Relaxed structures from a DFT study of Si substituting for Hf at the (-111) twin boundary in monoclinic HfO2

They can include metastable forms and reference structures, such as a clean host or a free molecule. Learned potentials proposed many of the starting structures, and made any amorphous part.

A periodic cell (Hf119O240Si), relaxed in r2SCAN:
360
Lattice="10.2331 -6.5272 0 9.9524 6.5272 0 3.0351 1.2752 31.4417" pbc="T T T"
O 6.115 -0.443 0.118
O 12.843 -0.444 0.12
O 9.339 6.085 0.119
O 7.76 -3.88 0.342
O 4.254 2.647 0.342
O 10.982 2.647 0.343
O 4.004 -1.724 0.533
O 10.731 -1.724 0.533
O 17.46 -1.724 0.531
Hf 4.181 0.437 0.601
Hf 10.909 0.437 0.602
Hf 17.638 0.437 0.601
Hf 6.015 -2.53 0.809
Hf 12.743 -2.53 0.808
Hf 9.239 3.998 0.808
Hf 9.529 -3.214 1.217
Hf 6.025 3.312 1.214
Hf 12.754 3.312 1.215
O 11.451 -4.085 1.314
Hf 1.001 0.399 1.323
Hf 7.729 0.399 1.323
Hf 14.457 0.399 1.323
O 7.947 2.442 1.314
O 14.676 2.442 1.316
O 7.941 -1.762 1.656
O 14.669 -1.763 1.655
O 11.165 4.765 1.655
O 9.249 -5.234 1.906
O 5.744 1.292 1.906
O 12.473 1.292 1.906
O 2.964 0.474 2.224
O 9.691 0.474 2.224
O 16.42 0.472 2.224
O 5.732 -2.066 2.864
O 12.46 -2.067 2.864
O 8.956 4.462 2.862
O 6.178 3.622 3.25
O 9.683 -2.905 3.252
O 12.907 3.621 3.251
O 0.762 0.195 3.492
O 7.49 0.195 3.493
O 14.218 0.196 3.492
Hf 7.669 -1.991 3.781
Hf 14.396 -1.992 3.778
Hf 10.894 4.536 3.779
O 7.51 -4.032 3.889
O 4.006 2.496 3.893
O 10.733 2.496 3.891
Hf 9.461 -4.95 4.052
Hf 5.957 1.578 4.053
Hf 12.684 1.578 4.053
Hf 2.713 0.938 4.222
Hf 9.44 0.939 4.222
Hf 16.169 0.94 4.22
O 4.661 0.052 4.402
O 11.387 0.052 4.4
O 18.117 0.052 4.401
Hf 4.474 -1.981 4.475
Hf 11.201 -1.98 4.476
Hf 7.698 4.546 4.471
O 11.433 -4.172 4.786
O 7.926 2.355 4.785
O 14.654 2.355 4.787
O 9.208 -1.087 4.985
O 15.937 -1.088 4.98
O 12.434 5.44 4.981
O 6.396 -1.887 5.37
O 13.124 -1.879 5.369
O 9.619 4.644 5.366
O 9.249 -4.478 6.036
O 5.745 2.046 6.04
O 12.47 2.042 6.039
O 2.944 1.22 6.408
O 9.666 1.222 6.408
O 16.399 1.217 6.404
O 10.951 -2.199 6.624
O 7.446 4.325 6.62
O 14.175 4.328 6.624
Hf 11.188 -4.394 6.933
Hf 7.683 2.134 6.936
Hf 14.408 2.134 6.933
O 7.488 0.097 7.038
O 10.715 6.627 7.037
O 14.219 0.1 7.051
Hf 2.712 -0.792 7.179
Hf 9.436 -0.792 7.182
Hf 16.172 -0.795 7.169
Hf 6.194 -1.458 7.374
Hf 12.921 -1.455 7.371
Hf 9.42 5.071 7.368
O 8.143 -2.347 7.501
O 14.869 -2.345 7.496
O 11.362 4.183 7.491
Hf 4.448 2.15 7.62
Hf 17.905 2.147 7.617
Hf 11.168 2.155 7.621
O 4.688 -0.046 7.934
O 11.409 -0.043 7.928
O 18.152 -0.043 7.921
O 12.694 -3.467 8.141
O 9.184 3.064 8.148
O 15.917 3.053 8.139
O 9.892 -4.286 8.51
O 6.387 2.237 8.516
O 13.107 2.26 8.51
O 2.5 -0.389 9.172
O 9.223 -0.364 9.179
O 15.987 -0.382 9.164
O 6.437 -1.189 9.555
O 13.155 -1.168 9.56
O 9.655 5.355 9.563
O 4.198 1.926 9.761
O 10.925 1.941 9.759
O 17.672 1.932 9.764
Hf 4.446 -0.263 10.078
Hf 11.148 -0.262 10.067
Hf 17.902 -0.274 10.066
O 10.977 -2.295 10.155
O 7.47 4.223 10.191
O 14.209 4.235 10.2
Hf 12.923 -3.189 10.334
Hf 16.153 3.333 10.335
Hf 9.41 3.346 10.358
Hf 9.685 -3.825 10.503
Hf 6.177 2.659 10.515
Hf 12.896 2.707 10.503
O 11.623 -4.743 10.637
O 14.842 1.78 10.611
Hf 14.689 -0.247 10.735
O 8.136 1.781 10.659
Hf 7.942 -0.254 10.785
Hf 11.19 6.268 10.77
O 8.153 -2.437 11.086
O 14.897 -2.449 11.053
O 11.361 4.072 11.114
O 5.957 0.633 11.274
O 12.662 0.675 11.268
O 19.422 0.652 11.31
O 3.139 -0.134 11.643
O 9.891 -0.167 11.673
O 16.642 -0.114 11.652
O 12.684 -2.749 12.335
O 15.937 3.683 12.352
O 9.151 3.83 12.365
O 9.932 -3.529 12.646
O 6.391 2.903 12.662
O 13.149 2.952 12.66
O 14.395 -0.469 12.807
O 7.709 -0.484 12.933
O 10.933 6.01 12.924
Hf 7.946 -2.651 13.242
Hf 14.676 -2.644 13.189
Hf 12.864 0.939 13.312
O 4.188 1.838 13.278
O 10.928 1.843 13.252
O 17.708 1.85 13.293
Hf 11.097 3.861 13.277
Hf 19.605 0.966 13.352
Hf 6.123 0.941 13.477
O 4.829 -0.661 13.745
Hf 2.923 0.24 13.7
Hf 9.65 0.278 13.713
Hf 16.381 0.278 13.689
O 11.631 -0.538 13.929
Hf 14.698 3.822 13.943
Hf 7.858 3.868 13.948
Hf 11.489 -2.693 13.965
O 18.419 -0.51 14.059
O 11.431 -4.905 14.207
O 16.238 -1.708 14.178
O 8.006 1.692 14.208
O 14.644 1.516 14.264
O 9.566 -1.835 14.465
O 12.732 4.638 14.475
O 6.643 -2.383 14.812
O 13.433 -2.294 14.801
O 9.744 3.999 14.9
O 5.881 1.249 15.506
O 3.092 1.015 15.592
O 9.833 1.039 15.617
O 16.584 1.015 15.638
O 12.59 2.095 15.87
O 19.337 2.133 15.852
O 11.526 -3.124 16.165
O 14.711 3.375 16.191
O 7.421 3.533 16.194
O 8.075 -0.804 16.344
O 11.254 5.693 16.291
Hf 11.419 -5.253 16.43
Hf 7.885 1.224 16.385
Hf 14.688 1.309 16.438
Hf 9.569 -2.28 16.626
Hf 12.737 4.187 16.609
O 15.231 -1.191 16.66
Hf 13.121 -1.834 16.799
Hf 6.228 -1.677 16.825
Hf 9.498 4.836 16.815
O 4.245 -0.9 16.992
O 11.023 -0.874 17.011
Si 16.625 -1.943 17.065
Hf 4.445 1.151 17.066
Hf 11.186 1.159 17.067
Hf 17.919 1.312 17.105
O 17.766 -0.783 17.188
O 14.272 -3.372 17.45
O 7.664 -3.103 17.406
O 10.871 3.403 17.396
O 13.218 0.218 17.488
O 19.825 0.359 17.624
O 6.374 0.363 17.72
O 12.62 -5.333 18.032
O 9.129 1.374 18.013
O 15.883 1.396 18.043
O 16.567 -2.72 18.527
O 9.863 -2.866 18.59
O 13.08 3.664 18.588
O 12.675 -2.031 18.98
O 9.148 4.497 18.959
O 15.88 4.518 18.971
O 11.396 1.387 19.192
O 4.619 1.397 19.29
O 18.091 1.443 19.267
Hf 14.594 -2.955 19.502
Hf 7.898 -2.906 19.549
Hf 11.134 3.597 19.527
O 8.113 -0.866 19.615
O 14.84 -0.885 19.648
O 11.31 5.63 19.633
Hf 6.131 0.018 19.798
Hf 12.894 -0.023 19.768
Hf 19.593 0.012 19.779
Hf 9.38 0.691 19.935
Hf 2.646 0.669 19.975
Hf 16.101 0.694 19.976
O 7.424 1.582 20.142
O 14.15 1.553 20.129
Hf 11.135 -2.935 20.198
O 20.873 1.556 20.163
Hf 7.654 3.597 20.215
Hf 14.359 3.593 20.195
O 10.897 -0.746 20.499
O 17.623 -0.741 20.508
O 14.108 5.759 20.526
O 13.105 -3.831 20.737
O 9.628 2.697 20.732
O 16.334 2.716 20.749
O 9.195 -2.991 21.108
O 15.939 -3.04 21.055
O 12.422 3.495 21.097
O 6.347 -0.453 21.784
O 13.068 -0.432 21.756
O 19.796 -0.444 21.769
O 9.144 0.394 22.133
O 15.871 0.404 22.142
O 12.364 6.916 22.156
O 7.871 3.816 22.328
O 11.37 -2.709 22.353
O 14.588 3.814 22.359
Hf 11.121 -0.52 22.646
Hf 17.857 -0.509 22.658
O 4.589 1.516 22.75
Hf 14.35 6.001 22.668
O 11.316 1.516 22.767
O 18.047 1.525 22.755
Hf 12.869 -4.121 22.924
Hf 9.373 2.401 22.926
Hf 16.095 2.417 22.932
Hf 9.395 -3.458 23.096
Hf 5.885 3.063 23.065
Hf 12.618 3.063 23.093
O 14.173 -2.567 23.228
Hf 14.36 -0.526 23.349
O 10.662 3.959 23.251
O 17.392 3.962 23.27
Hf 7.638 -0.523 23.359
Hf 10.854 5.998 23.357
O 7.397 1.668 23.651
O 14.122 1.659 23.66
O 20.849 1.662 23.66
O 9.619 -1.441 23.869
O 16.346 -1.45 23.855
O 12.839 5.077 23.874
O 12.417 -0.603 24.233
O 19.14 -0.593 24.244
O 5.687 -0.586 24.252
O 13.071 -4.578 24.911
O 9.564 1.945 24.913
O 16.293 1.943 24.916
O 5.646 2.763 25.26
O 12.375 2.762 25.273
O 19.104 2.764 25.273
O 7.869 -0.3 25.505
O 14.597 -0.305 25.494
O 11.09 6.225 25.503
O 11.343 -2.609 25.841
Hf 7.624 1.883 25.82
Hf 14.355 1.88 25.824
Hf 21.083 1.881 25.824
O 7.84 3.918 25.839
O 14.568 3.917 25.843
Hf 9.386 -1.742 26.043
Hf 16.116 -1.746 26.035
Hf 12.61 4.784 26.044
Hf 5.895 -1.06 26.236
Hf 12.623 -1.061 26.227
Hf 19.35 -1.06 26.235
O 10.656 -0.18 26.409
O 17.381 -0.182 26.41
O 13.876 6.347 26.415
Hf 4.133 1.867 26.478
Hf 10.859 1.866 26.481
Hf 17.588 1.866 26.483
O 14.137 -2.473 26.745
O 10.632 4.054 26.75
O 17.36 4.054 26.751
O 6.103 0.972 27.052
O 12.833 0.968 27.051
O 19.559 0.97 27.054
O 12.403 -4.708 27.429
O 8.897 1.82 27.429
O 15.627 1.818 27.431
O 9.628 -2.406 27.976
O 16.356 -2.406 27.971
O 12.852 4.118 27.977
O 12.406 -1.375 28.367
O 8.9 5.153 28.37
O 15.629 5.153 28.373
O 4.369 2.077 28.608
O 11.097 2.076 28.608
O 17.825 2.077 28.611
Hf 14.319 -2.264 28.907
Hf 10.814 4.262 28.911
Hf 17.543 4.263 28.912
O 7.797 -0.196 28.996
O 14.525 -0.196 28.997
O 11.021 6.331 28.995
Hf 5.807 0.666 29.197
Hf 12.537 0.665 29.196
Hf 19.265 0.665 29.199
Hf 9.233 1.257 29.404
Hf 15.962 1.257 29.407
Hf 22.691 1.258 29.404
Hf 10.858 -2.307 29.571
Hf 17.584 -2.308 29.57
Hf 14.08 4.22 29.573
O 10.706 -0.235 29.726
O 17.433 -0.235 29.728
O 13.928 6.293 29.728
O 7.276 2.063 29.854
O 14.005 2.063 29.855
O 20.733 2.062 29.854
O 12.882 -3.117 30.161
O 9.376 3.411 30.164
O 16.106 3.411 30.167
O 8.906 -2.103 30.396
O 15.633 -2.105 30.393
O 12.129 4.423 30.395
O 5.307 1.464 31.199
O 12.035 1.464 31.199
O 18.763 1.465 31.199

A slab (Hf119O240Si), relaxed in r2SCAN:
360
Lattice="10.2331 -6.5272 0 9.9524 6.5272 0 0 0 43.8" pbc="T T F"
O 8.709 -4.082 6.498
O 5.204 2.445 6.498
O 11.933 2.445 6.498
O 11.681 -3.233 6.943
O 8.176 3.294 6.943
O 14.905 3.294 6.943
O 3.471 0.111 7.052
O 10.199 0.111 7.052
O 16.928 0.111 7.052
Hf 6.957 -4.186 7.391
Hf 13.685 -4.186 7.391
O 7.105 -2.074 7.43
O 13.833 -2.075 7.43
Hf 10.181 2.341 7.391
O 10.328 4.453 7.43
O 9.993 -6.227 7.638
O 6.488 0.3 7.638
O 13.216 0.3 7.638
Hf 5.112 -1.289 7.659
Hf 11.84 -1.289 7.659
Hf 8.336 5.238 7.659
Hf 10.072 -4.17 7.917
Hf 1.688 -0.579 7.946
Hf 8.417 -0.579 7.946
Hf 15.145 -0.579 7.946
Hf 6.568 2.357 7.917
Hf 13.296 2.357 7.917
O 9.875 -2.022 8.444
O 16.603 -2.022 8.444
O 13.099 4.505 8.444
O 12.079 -5.126 8.647
O 8.574 1.402 8.647
O 15.303 1.402 8.647
O 8.146 -4.302 8.987
O 4.641 2.225 8.987
O 11.37 2.225 8.987
O 5.349 -1.563 9.62
O 12.078 -1.563 9.62
O 8.573 4.964 9.62
O 1.398 -0.85 10
O 8.127 -0.85 10
O 14.855 -0.85 10
O 10.332 -3.951 10.225
O 6.828 2.576 10.225
O 13.556 2.576 10.225
Hf 3.392 -1.777 10.546
Hf 10.12 -1.777 10.546
Hf 16.849 -1.777 10.546
O 3.569 0.268 10.695
O 10.297 0.268 10.695
O 17.026 0.268 10.695
Hf 11.852 -5.321 10.773
Hf 8.348 1.207 10.773
Hf 15.076 1.207 10.773
Hf 8.378 -4.695 10.975
Hf 4.874 1.832 10.975
Hf 11.602 1.832 10.975
O 6.43 -3.781 11.09
O 13.158 -3.781 11.09
O 9.654 2.746 11.09
Hf 6.63 -1.762 11.247
Hf 13.359 -1.762 11.247
Hf 9.854 4.765 11.247
O 9.886 -6.104 11.544
O 6.381 0.423 11.544
O 13.11 0.423 11.544
O 8.601 -2.663 11.753
O 15.33 -2.663 11.753
O 11.825 3.864 11.753
O 4.7 -1.899 12.114
O 11.428 -1.899 12.114
O 7.924 4.628 12.114
O 1.825 0.777 12.795
O 8.554 0.777 12.795
O 15.282 0.777 12.795
O 8.137 -4.953 13.171
O 4.633 1.574 13.171
O 11.361 1.574 13.171
O 6.865 -1.532 13.374
O 13.593 -1.533 13.374
O 10.089 4.995 13.374
Hf 10.127 -5.859 13.685
Hf 6.623 0.668 13.685
Hf 13.351 0.668 13.685
O 10.308 -3.828 13.81
O 6.803 2.7 13.811
O 13.532 2.7 13.811
Hf 8.368 -2.945 13.955
Hf 15.096 -2.945 13.955
Hf 11.592 3.583 13.955
Hf 4.887 -2.281 14.121
Hf 11.615 -2.281 14.121
Hf 8.111 4.246 14.121
O 2.934 -1.383 14.258
O 9.662 -1.383 14.258
O 16.391 -1.383 14.258
Hf 3.12 0.655 14.372
Hf 9.848 0.655 14.372
Hf 16.576 0.655 14.372
O 6.395 -3.681 14.69
O 13.124 -3.681 14.69
O 9.619 2.846 14.69
O 5.112 -0.271 14.895
O 11.84 -0.271 14.895
O 18.569 -0.271 14.895
O 1.182 0.578 15.273
O 7.91 0.578 15.273
O 14.638 0.578 15.273
O 8.566 -3.393 15.947
O 5.062 3.135 15.947
O 11.79 3.135 15.947
O 4.648 -2.584 16.303
O 11.377 -2.584 16.302
O 7.872 3.943 16.303
O 3.366 0.878 16.527
O 10.094 0.878 16.527
O 16.822 0.878 16.527
Hf 6.63 -3.466 16.854
Hf 13.359 -3.466 16.854
O 6.842 -1.429 16.876
O 13.571 -1.429 16.875
Hf 9.854 3.062 16.854
O 10.066 5.098 16.875
Hf 4.885 -0.562 17.069
Hf 11.614 -0.562 17.068
Hf 18.342 -0.562 17.069
Hf 1.396 0.119 17.262
Hf 8.123 0.119 17.262
Hf 14.852 0.119 17.262
O 9.659 -5.527 17.441
O 6.154 1.001 17.442
O 12.882 1 17.441
Hf 9.864 -3.481 17.512
Hf 6.359 3.047 17.513
Hf 13.088 3.046 17.513
O 2.911 -1.292 17.783
O 9.639 -1.292 17.782
O 16.368 -1.292 17.783
O 11.838 -4.38 18.085
O 8.333 2.149 18.086
O 15.062 2.148 18.086
O 7.904 -3.531 18.464
O 14.633 -3.529 18.465
O 11.128 2.997 18.464
O 5.132 -1.227 19.008
O 11.86 -1.226 19.007
O 8.356 5.301 19.007
O 1.184 -0.198 19.404
O 7.912 -0.197 19.403
O 14.64 -0.198 19.403
O 10.107 -3.271 19.642
O 6.601 3.257 19.645
O 13.33 3.256 19.644
Hf 3.099 -1.086 19.945
Hf 9.826 -1.086 19.943
Hf 16.555 -1.085 19.945
O 3.304 0.981 20.034
O 10.031 0.981 20.033
O 16.76 0.981 20.034
Hf 11.547 -4.685 20.227
Hf 8.043 1.842 20.227
Hf 14.771 1.842 20.228
Hf 8.246 -4.092 20.438
Hf 4.741 2.433 20.439
Hf 11.469 2.434 20.439
Hf 6.364 -1.131 20.603
Hf 13.09 -1.131 20.604
Hf 9.587 5.396 20.603
O 9.716 -5.585 20.756
O 6.212 0.943 20.755
O 12.94 0.942 20.757
O 6.291 -3.288 20.889
O 13.021 -3.288 20.889
O 9.515 3.239 20.889
O 8.391 -1.937 21.201
O 15.119 -1.929 21.212
O 11.615 4.593 21.206
O 4.418 -0.928 21.431
O 11.144 -0.929 21.429
O 17.874 -0.929 21.43
O 11.057 -3.903 22.235
O 7.553 2.625 22.237
O 14.281 2.625 22.236
O 8.173 -4.525 22.597
O 4.668 2 22.596
O 11.395 2.002 22.596
O 6.308 -1.437 22.822
O 13.032 -1.439 22.822
O 9.531 5.089 22.822
O 2.561 0.719 23.029
O 9.286 0.719 23.026
O 16.018 0.72 23.026
Hf 6.238 -3.647 23.078
Hf 12.965 -3.648 23.077
Hf 9.462 2.88 23.079
Hf 4.568 -0.088 23.291
Hf 11.294 -0.088 23.288
Hf 18.026 -0.088 23.288
Hf 1.356 -0.779 23.69
Hf 8.083 -0.778 23.692
Hf 14.814 -0.781 23.681
Hf 9.789 -3.689 23.804
O 3.276 -1.648 23.787
O 10.003 -1.648 23.785
O 16.734 -1.648 23.786
Hf 6.285 2.837 23.802
Hf 13.012 2.839 23.803
O 10.006 -5.851 24.137
O 6.499 0.677 24.14
O 13.228 0.677 24.133
O 7.803 -2.796 24.39
O 14.533 -2.797 24.382
O 11.027 3.731 24.389
O 11.75 -3.604 24.702
O 8.247 2.922 24.705
O 14.975 2.924 24.703
O 11.022 0.355 25.346
O 17.755 0.356 25.346
O 4.296 0.353 25.352
O 1.518 -0.475 25.732
O 8.244 -0.474 25.734
O 14.975 -0.475 25.726
O 9.556 -3.899 25.975
O 6.051 2.627 25.973
O 12.779 2.629 25.973
Hf 12.961 0.439 26.25
Hf 9.741 -6.088 26.258
Hf 6.234 0.442 26.264
O 6.075 -1.597 26.396
O 12.803 -1.598 26.388
O 9.301 4.929 26.398
Hf 8.023 -2.518 26.537
Hf 14.754 -2.519 26.525
Hf 11.248 4.01 26.537
Hf 11.51 -3.161 26.705
Hf 8.007 3.363 26.709
Hf 14.733 3.37 26.703
O 6.725 -4.047 26.87
O 13.453 -4.047 26.861
O 9.951 2.479 26.869
Hf 3.037 0.449 26.96
Hf 9.759 0.449 26.959
Hf 16.496 0.447 26.951
O 3.269 -1.743 27.278
O 9.995 -1.744 27.279
O 16.732 -1.744 27.272
O 11.279 -5.187 27.469
O 7.77 1.342 27.474
O 14.501 1.342 27.463
O 11.687 0.561 27.84
O 18.418 0.567 27.846
O 4.958 0.57 27.855
O 7.819 -2.083 28.534
O 14.555 -2.089 28.514
O 11.045 4.441 28.534
O 5.018 -2.887 28.899
O 11.747 -2.898 28.894
O 8.243 3.628 28.905
O 2.792 0.219 29.111
O 9.517 0.229 29.106
O 16.251 0.223 29.1
Hf 9.749 -1.974 29.427
Hf 16.489 -1.972 29.421
Hf 12.98 4.555 29.427
O 9.575 -4.004 29.571
O 6.072 2.521 29.585
O 12.797 2.522 29.555
Hf 11.52 -4.901 29.675
Hf 8.006 1.627 29.7
Hf 14.747 1.627 29.651
Hf 11.499 0.959 29.833
Hf 18.23 0.954 29.848
O 13.437 0.074 29.948
Hf 4.77 0.955 29.859
O 10.217 -6.459 29.957
O 6.704 0.069 29.963
Hf 6.528 -1.956 30.12
Hf 13.261 -1.959 30.089
Hf 9.747 4.571 30.114
O 6.782 -4.154 30.415
O 13.501 -4.164 30.428
O 9.993 2.366 30.427
O 4.537 -1.051 30.642
O 11.264 -1.045 30.608
O 18 -1.047 30.62
O 8.459 -1.808 31.012
O 15.182 -1.827 30.972
O 11.683 4.687 31.009
O 11.332 -4.555 31.687
O 7.845 1.956 31.729
O 14.575 2.006 31.661
O 11.731 1.227 32.027
O 8.515 -5.293 32.053
O 5.009 1.226 32.069
O 12.999 -2.209 32.217
O 6.3 -2.196 32.261
O 9.504 4.306 32.253
Hf 9.774 2.127 32.533
Hf 16.507 2.13 32.541
Hf 13.271 -4.391 32.559
O 2.836 0.11 32.74
O 16.302 0.117 32.701
Hf 4.787 -0.796 32.844
Hf 11.517 -0.818 32.792
O 9.587 0.111 32.772
Hf 18.223 -0.808 32.85
Hf 8.263 -1.426 33.041
Hf 14.972 -1.435 32.995
Hf 11.472 5.103 33.014
O 10.191 -2.384 33.074
O 6.698 4.151 33.054
O 13.44 4.172 33.133
Hf 13.273 2.116 33.213
Hf 10.032 -4.427 33.26
Hf 6.479 2.151 33.318
O 13.459 -0.04 33.53
O 6.741 -0.051 33.611
O 9.944 6.449 33.573
O 14.724 -3.437 33.748
O 8.039 -3.478 33.816
O 11.292 3.054 33.755
O 11.967 -4.225 34.185
O 15.244 2.332 34.157
O 8.518 2.294 34.25
O 11.364 -0.627 34.806
O 4.545 -0.396 34.837
O 17.98 -0.524 34.852
O 15.202 -1.206 35.069
O 8.492 -1.203 35.208
O 11.618 5.243 35.196
O 6.116 1.913 35.331
O 13.068 1.881 35.314
O 9.746 -4.731 35.378
Hf 13.274 -0.308 35.833
Hf 6.503 -0.133 35.842
Si 8.984 2.27 35.829
Hf 11.679 3.312 35.814
Hf 8.291 -3.23 35.861
Hf 9.626 6.2 35.891
Hf 15.006 -3.172 35.956
O 10.488 1.615 35.969
Hf 11.739 -3.983 36.148
O 13.081 -2.351 36.124
O 6.402 -2.275 36.105
Hf 15.025 2.632 36.118
O 9.535 3.815 36.177
Hf 10.212 -0.47 36.377
Hf 3.397 -0.271 36.449
O 3.458 1.807 36.449
Hf 16.713 -0.361 36.489
O 16.969 1.852 36.46
O 8.241 1.016 36.615
O 13.387 4.014 36.747
O 10.114 -2.577 36.758
O 14.813 0.686 36.828
O 1.324 0.599 36.851
O 16.144 -2.159 37.2
O 18.556 -0.297 37.307
O 11.91 -0.209 37.288
O 5.168 -0.133 37.297
